Calculated properties

formula	space group	theory	result
Zr<sub>3</sub>As<sub>2</sub>	Pnma, No. 62	DFT (r2SCAN)	D(E<sub>F</sub>) 0.52 per eV per atom
Cs<sub>2</sub>Mo<sub>3</sub>O<sub>10</sub>	C2/c, No. 15	DFT (r2SCAN)	EFG V<sub>zz</sub> (Cs) 3.75 ×10²¹ V/m²; Cs quadrupolar asymmetry parameter η<sub>Q</sub> 0.98; unsigned quadrupole coupling constant (QCC) of Cs 0.311 MHz; max. NQR freq. (Cs) 0.060 MHz
BiGa<sub>2</sub>AlSe<sub>6</sub>	C2/c, No. 15	hybrid DFT (HSE06)	calculated direct gap E<sub>g</sub>^dir 2.32 eV; calculated SOC-corrected band gap 1.88 eV; calculated direct band gap with SOC 1.97 eV
BiTiS<sub>3</sub>	Pnma, No. 62	r2SCAN+rVV10	average volume per atom 21.4 Å³/atom
Ba<sub>4</sub>LaTiNb<sub>3</sub>O<sub>15</sub>	P3m1, No. 156	DFT (r2SCAN)	effective mass of conduction electrons within the a–b plane 1.3 mₑ
Ni<sub>6</sub>Pt<sub>5</sub>Ga	Immm, No. 71	DFT (r2SCAN)	N(E<sub>F</sub>) with SOC 1.08 per eV per atom
Ca<sub>7</sub>Cu<sub>3</sub>	P6<sub>3</sub>mc, No. 186	DFT (r2SCAN)	avg. Bader vol. (Ca) 21.6 Å^3; avg. Bader vol. (Cu) 50.8 Å^3
MnNpO4	Cmmm	r2SCAN+U	formation energy -2.67 eV per atom